hexagonal TaNbC₂ in P6₃/mmc / DFT-r2SCAN / volume 11.7 Å³/atom